Calculated properties

PET-OMat-S (machine-learned potential) predicts that the (100) face of orthorhombic TaNi$_5$ in Cmmm (7.2 Å slab) has an E$_{surf}$ of 2.47 J m⁻². PBEsol predicts that a neutral Pt vacancy (site 2 of 2) in FePt3Ni12 in I4/mmm (32-atom cell, from the pure elements) has a formation energy E$_f$ of 1.98 eV. r2SCAN gives the (110) face of tetragonal Fe$_3$PtNi$_2$ in P4/mmm (7.3 Å slab) a work function φ of 4.72 eV. HSE06 predicts that a vanadium-for-chromium substitution in cubic TaWCr$_2$ in Fm-3m (1/16 substitution) (remark: doubtful: it includes the strain energy of another functional's geometry) has a substitution energy E$_{sub}$ of -0.92 eV. r2SCAN predicts that a neutral missing calcium atom ($\mathrm{v_{Ca}}$) in rhombohedral CaAl$_2$As$_2$ in R-3m (relative to the pure elements, supercell of 65 atoms) (remark: doubtful) has a formation energy E$_f$ of 3.30 eV. HSE06+D3(BJ) predicts that a bismuth-for-tin substitution ($\mathrm{Bi_{Sn}}$) in trigonal NbSnS$_2$Se$_2$ in P-3m1 (1/4 substitution) has a D(E) averaged from about 0.4 eV below to about 0.4 eV above E$_F$ of 0.309 states/eV per atom. r2SCAN+rVV10 predicts that a neutral missing tin atom ($\mathrm{v_{Sn}}$) in trigonal Cd$_2$SnS$_2$Se in P3m1 (supercell of 24 atoms) has a calculated electronic gap between occupied and empty levels of 0.000 eV. r2SCAN+rVV10 gives the (010) face of orthorhombic Ca$_3$Zn$_4$ in Immm (6.6 Å slab) a work function φ of 3.17 eV. r2SCAN gives a neutral hafnium-on-gold antisite ($\mathrm{Hf_{Au}}$) in tetragonal HfNbAu in P4/nmm (supercell of 24 atoms) an average outward movement of the atoms coordinating the defect site of 0.013 angstrom and a largest displacement of a host atom of 0.218 angstrom. PBEsol predicts that a neutral Cd vacancy (site 1 of 3) in Cd3Hg3SeTe5 in Pmm2 (24-atom cell) has an average outward movement of the atoms coordinating the defect site of -0.310 angstrom and a largest displacement of a host atom of 0.337 angstrom. r2SCAN predicts that a nitrogen-for-phosphorus substitution ($\mathrm{N_{P}}$) (site 1 of 2) in rhombohedral B$_7$P$_2$As$_3$Sb$_2$ in R3m (1/6 substitution) has a cell length a of 3.411 angstrom, a c-axis lattice parameter of 58.51 angstrom, a mean distance between the dopant and its 4 nearest neighbours of 1.766 angstrom and a ΔV$_{atom}$/V$_{atom}$ of -2.065 %. PBEsol predicts that orthorhombic Sr$_3$Cu$_2$O$_5$ in Immm (remark: without LO-TO splitting) has a highest optical phonon frequency at Γ of 522 cm-1.